Computed values

Ca₂BiScS₅ (Cmc2₁) (at p = 6 GPa) was studied in PBE0-1/3, where its computed electronic band gap equals 3.89 eV.